Calculated properties

Within hybrid DFT (HSE06), IrCo5Ni (#107) is found to have a net magnetization of 1.6 μ_B/atom.

Within DFT (r2SCAN), Nb2CrFeRu2 (#12) (remark: doubtful) is found to have a net magnetization of 0.2 μ_B/atom.

Within DFT (PBEsol), a (10-10) surface slab of Co2Ni2Cu (approximately 8 Å thick, indexed in the ordered unit cell, with Pd on the outermost Ni sites) is found to have a net magnetization of 0.9 μ_B/atom.

Dy2AuAl6Si4 (#166) was studied in MS-B86bl (remark: not the ground state), where its net magnetization equals 0.7 μ_B/atom.

The (110) surface of Rb2AgNiF6 (Fm-3m) (11.9 Å film) was studied in hybrid DFT (HSE06), where its net magnetization equals 0.1 μ_B/atom.

BiMnSe3 (#11) was studied in hybrid DFT (HSE06), where its net magnetization equals 0.8 μ_B/atom.

Within DFT (r2SCAN), the (100) surface of Fe5Pd7 (#12) (13.2 Å thick) is found to have a net magnetization of 1.5 μ_B/atom.

Within PBEsol+D4, the (100) surface of UPS (#129) (9.3 Å thick) is found to have a net magnetization of 0.7 μ_B/atom.

Co2Pt2Cu (#44) was studied in SOGGA, where its net magnetization equals 0.8 μ_B/atom.

TiCo6Si6 (P6/mmm) was studied in hybrid DFT (HSE06), where its net magnetization equals 0.1 μ_B/atom.

Fe3Co3Ni (#107) was studied in BEEF-vdW, where its net magnetization equals 1.9 μ_B/atom.

Within DFT (PBEsol), RuRhCr2P4 (#6) (remark: not the ground state) is found to have a net magnetization of 0.2 μ_B/atom.

The (11-20) surface of CsMnVCl6 (#149) (6.3 Å thick) was studied in DFT (PBEsol), where its net magnetization equals 0.8 μ_B/atom.

Within DFT (LDA), the (110) surface of Mn2IrSi (#216) (8.1 Å thick) (remark: doubtful) is found to have a net magnetization of 1.0 μ_B/atom.

The (10-10) surface of PdNiCu2 (R-3m) (6.7 Å film) was studied in hybrid DFT (HSE06), where its net magnetization equals 0.2 μ_B/atom.

Within optPBE-vdW, the (0001) surface of Mn2Ga2Sn (#164) (9.9 Å thick) is found to have a net magnetization of 1.3 μ_B/atom.